First-principles data

HSE12s run on Ga₄AlP₂As₃ [Imm2] (remark: doubtful) finished: imaginary part of the refractive index at 589 nm = 0.009
DFT (r2SCAN) run on CaCu₂As₂ [P4/nmm] (remark: doubtful) finished: imaginary part of the refractive index at 589 nm = 1.276
TM run on Cd₃MnS₃Se [P4/mmm] (remark: not the ground state; doubtful) finished: imaginary part of the refractive index at 589 nm = 0.097
DFT (r2SCAN) run on PtNi₃SiGe [P6̄m2] (remark: doubtful: two programs disagree under PBEsol) finished: imaginary part of the refractive index at 589 nm = 2.622, imaginary part of the refractive index at 193 nm = 1.963
hybrid DFT (HSE06) run on In4AlP4Sb [Imm2], -1.5% biaxial strain in the (001) plane (remark: doubtful) finished: imaginary part of the refractive index at 589 nm = 0.249
DFT (PBEsol) run on cubic palladium disulfide, at 4 GPa (remark: doubtful: two programs disagree under PBEsol) finished: imaginary part of the refractive index at 589 nm = 1.275
TM run on Cd₃HgS₃Se [P4/mmm] (remark: doubtful) finished: imaginary part of the refractive index at 589 nm = 0.288
DFT (PBEsol) run on BeAg2GeS4 [I-4] (remark: doubtful: two programs disagree under PBEsol) finished: imaginary part of the refractive index at 589 nm = 0.383
DFT (r2SCAN) run on Ta₂HfVC₃ [Cm] (remark: doubtful: two programs disagree under PBEsol) finished: imaginary part of the refractive index at 589 nm = 2.955, imaginary part of the refractive index at 193 nm = 2.150
DFT (PBEsol) run on CrFeIr₂ [P2/m] (remark: doubtful) finished: imaginary part of the refractive index at 589 nm = 5.159, imaginary part of the refractive index at 193 nm = 2.521
MN12-SX run on Pb₄SSe₂Te [Fmmm] (remark: doubtful) finished: imaginary part of the refractive index at 589 nm = 0.589
BEEF-vdW run on Ag2Bi2ZrO4Se2 [I4/mmm] (remark: doubtful) finished: imaginary part of the refractive index at 589 nm = 0.706
DFT (PBEsol) run on W3MoO12 [I4mm], -2.4% uniaxial strain along [100] (remark: doubtful) finished: imaginary part of the refractive index at 589 nm = 0.503
hybrid DFT (HSE06) run on PbBi₂S₄ [Cmcm] (remark: doubtful) finished: imaginary part of the refractive index at 589 nm = 0.399
DFT (PBEsol) run on tetragonal scheelite BVO [I4₁/a] (remark: doubtful: two programs disagree under PBEsol) finished: imaginary part of the refractive index at 589 nm = 0.350
DFT (r2SCAN) run on Mo₃PtB₄ [Pmmm] (remark: doubtful: two programs disagree under PBEsol) finished: imaginary part of the refractive index at 589 nm = 3.823, imaginary part of the refractive index at 193 nm = 2.288
B1WC run on In3PAsSb [Pm], -3.6% uniaxial strain along [100], other dimensions held (remark: doubtful) finished: imaginary part of the refractive index at 589 nm = 0.511
TASK run on Pb3CdSe4 [Amm2], at 3 GPa (remark: doubtful) finished: imaginary part of the refractive index at 589 nm = 0.186
Hartree-Fock run on Ag₄C₄N₄Te₃S [Pm], +4.5% biaxial strain in (001), no Poisson relaxation (remark: doubtful) finished: imaginary part of the refractive index at 589 nm = 0.000
evGW@r²SCAN run on AgGaSO [Pc], P1 ordered phase, 50% dissimilar pairs (remark: doubtful) finished: imaginary part of the refractive index at 589 nm = 0.001
DFT (r2SCAN) run on In₄Al₂Sb₃As₃ [P4̄m2] (remark: doubtful) finished: imaginary part of the refractive index at 589 nm = 0.831
DFT (PBEsol) run on TiCo₅Al₄ [P4/mmm] (remark: doubtful) finished: imaginary part of the refractive index at 589 nm = 2.990
DFT (PBEsol) run on Li₄CdN₂ [C2/m], +2.4% biaxial strain in (0001), no Poisson relaxation (remark: doubtful) finished: imaginary part of the refractive index at 589 nm = 0.703
HSE06+D3(BJ) run on As₄Se₂S₃ [C2/c], under uniaxial strain of -3.6% in the [100] direction, other dimensions fixed (remark: doubtful) finished: imaginary part of the refractive index at 589 nm = 0.495
MS1 run on YLuN₂ [P3̄m1], at 4 GPa (remark: doubtful) finished: imaginary part of the refractive index at 589 nm = 0.834
hybrid DFT (HSE06) run on Ag2HfWO6 [R3] finished: imaginary part of the refractive index at 589 nm = 0.000, optical constant n at 193 nm = 2.109
DFT (r2SCAN) run on AlBiSe [Pnma], on the lattice of AlBiTe (remark: doubtful) finished: imaginary part of the refractive index at 589 nm = 0.603
rev-vdW-DF2 run on lead(II) sulfide (PbS) [Cmcm], at 2 GPa (remark: doubtful) finished: imaginary part of the refractive index at 589 nm = 1.350
DFT (PBEsol) run on HgSnSTe [I-4m2] (remark: doubtful: two programs disagree under PBEsol) finished: imaginary part of the refractive index at 589 nm = 3.887
DFT (PBEsol) run on tantalum phosphide (TaP) [I4₁md], -1.5% biaxial strain parallel to (100) (remark: doubtful: two programs disagree under PBEsol) finished: imaginary part of the refractive index at 589 nm = 2.639
MVS run on Tl₄CdHgSi₂S₈ [P4̄2m] (remark: doubtful) finished: imaginary part of the refractive index at 589 nm = 0.028
DFT (r2SCAN) run on orthorhombic germanium monosulfide (remark: doubtful) finished: imaginary part of the refractive index at 589 nm = 0.340